Calculated properties

B3LYP run on B1 chromium nitride, geometry: r2SCAN finished: calculated least direct gap = 2.13 eV